DFT results

Q: What does DFT-PBE give for a neutral missing Si atom in α-ZrSi (Pnma) (Si-rich limit, 32-atom supercell) (remark: doubtful: it includes the strain energy of another functional's geometry)?
A: The E_form is 2.80 eV.

Q: What does DFT-PBE give for the (110) surface of Cu2InAl3 (Fmm2) (8.7 Å film) (remark: doubtful)?
A: The near-Fermi-level density of states (DOS, window half-width ≈ 0.2 eV) is 0.358 states/eV per atom.

Q: What does HSE06@PBE give for an Al2PAs(11-20) slab (P3m1) (d_slab = 5.9 Å)?
A: The calculated min. direct gap is 2.132 eV.

Task: estimate the DFT (LDA) result for Ta3Al5 (Pmmm) (+1.2% biaxial strain in the (010) plane).
Answer: near-Fermi-level density of states (DOS, window half-width ≈ 0.4 eV) 0.494 states/eV per atom

Task: estimate the DFT-r2SCAN result for a ScInN2(11-20) slab (R-3m) (d_slab = 8.2 Å).
Answer: electron work function 4.28 eV

Task: estimate the GW (G0W0@PBE) result for Al2SbAs (P-4m2).
Answer: calculated VBM–CBM gap 1.26 eV

Q: What does SevenNet-0 (machine-learned potential) give for the (100) surface of LaFeGe3 (I4mm) (8.6 Å film)?
A: The surface energy is 0.85 J/m^2.

Task: estimate the DFT-PBE result for a Sn-on-Al substitution in AlB2P2As (Imm2) (1 out of 5) (remark: doubtful: it includes the strain energy of another functional's geometry).
Answer: substitutional energy 2.31 eV